Crystal, Symmetry, System, Functional, Remark, E_form [eV]
Pb2Cd2SnSe5, C2/m, "neutral Cd vacancy, 30-atom cell, from the pure elements", LDA, doubtful: it includes the strain energy of another functional's geometry, 1.5
Ge10Si5C, P1, "neutral Si vacancy (site 3 of 5), 32-atom cell, from the pure elements", r²SCAN, -, 2.5
rhombohedral Ca₂NBr, No. 166, "neutral vacant Ca site (Va_Ca), 28 atoms per supercell, pure elements as reference", r²SCAN, -, 5.0
tetragonal Ag₂Au₃, No. 83, "neutral vacant Ag site (Va_Ag), Au-rich limit, 30-atom supercell", SevenNet-l3i5 (machine-learned potential), -, 0.5
tetragonal Ga₄PdIr₃Y₂, No. 115, "neutral Pd antisite on the Ir site (Pd_Ir) (4-fold site), 30 atoms per supercell, pure elements as reference", HSE06, doubtful: it includes the strain energy of another functional's geometry, -0.3
monoclinic Zn₂CdMg₃Se₆, No. 8, "neutral vacant Mg site (Va_Mg) (site 1 of 3), 36 atoms per supercell, pure elements as reference", HSE06, doubtful: it includes the strain energy of another functional's geometry, 5.8
tetragonal AlZr₂Mg, No. 123, "neutral vacant Zr site (Va_Zr), 36 atoms per supercell, pure elements as reference", r2SCAN+rVV10, -, 2.2
Cd3S2Se, P63mc, "neutral Se vacancy, 36-atom cell, from the pure elements", r²SCAN, -, 3.0
tetragonal Al₅Ru, No. 140, "neutral Al self-interstitial (Alᵢ), Ru-rich limit, 24-atom supercell", HSE06, doubtful: it includes the strain energy of another functional's geometry, 1.5
SrYCuS3, Cmcm, "neutral Sr-on-Y antisite, 36-atom cell, from the pure elements", SOGGA, doubtful: it includes the strain energy of another functional's geometry, 1.9
triclinic ZnCu₁₁Y, No. 2, "neutral vacant Cu site (Va_Cu) (next to 10 Cu), 26 atoms per supercell, pure elements as reference", HSE06, doubtful: it includes the strain energy of another functional's geometry, 0.8
orthorhombic MnYSi, No. 62, "neutral Si antisite on the Mn site (Si_Mn), 24 atoms per supercell, pure elements as reference", GGA-PBEsol, -, -0.3
tetragonal In₂ZnSe₄, No. 111, "neutral vacant Se site (Va_Se), 28 atoms per supercell, pure elements as reference", HSE06, doubtful: it includes the strain energy of another functional's geometry, 2.3
rhombohedral PtNiF₆, No. 148, "neutral vacant Ni site (Va_Ni), 32 atoms per supercell, pure elements as reference", BLYP, doubtful: it includes the strain energy of another functional's geometry, 4.9
tetragonal Ag₈Pd, No. 139, "neutral vacant Ag site (Va_Ag) (next to 11 Ag and 1 Pd), Pd-rich limit, 27-atom supercell", r²SCAN, -, 0.9
tetragonal PtRh₂Nb, No. 123, "neutral Rh antisite on the Nb site (Rh_Nb), 32 atoms per supercell, pure elements as reference", PET-OMat-S (machine-learned potential), -, 2.7
hexagonal Ir₂Cr, No. 189, "neutral vacant Ir site (Va_Ir) (13-fold site), Cr-rich limit, 27-atom supercell", MACE-MPA-0 (machine-learned potential), -, 2.1
monoclinic Sn₅Mg₃O₈, No. 6, "neutral vacant Sn site (Va_Sn) (site 3 of 5), 32 atoms per supercell, pure elements as reference", r2SCAN-L, doubtful: it includes the strain energy of another functional's geometry, 2.0
GaB4P5, Imm2, "neutral P vacancy (next to 2 B and 2 Ga), 30-atom cell, from the pure elements", LDA, doubtful: it includes the strain energy of another functional's geometry, 2.2
rhombohedral Ir₃La₈Te₄Se, No. 166, "neutral Se antisite on the Ir site (Se_Ir), 32 atoms per supercell, pure elements as reference", PET-OMat-S (machine-learned potential), -, -2.7
monoclinic Nb₂NiS₆, No. 12, "neutral S self-interstitial (Sᵢ), 27 atoms per supercell, pure elements as reference", r2SCAN+rVV10, -, 1.0
tetragonal AlCu₂Ta, No. 99, "neutral Ta antisite on the Al site (Ta_Al), 32 atoms per supercell, pure elements as reference", PET-MAD-S 1.6 (machine-learned potential), -, 1.0
hexagonal Co₄GdB, No. 191, "neutral vacant Co site (Va_Co) (6-fold site), 36 atoms per supercell, pure elements as reference", GGA-PBEsol, -, 1.2
orthorhombic AlInCu₂O₄, No. 51, "neutral In self-interstitial (Inᵢ), 32 atoms per supercell, pure elements as reference", r²SCAN, -, 3.6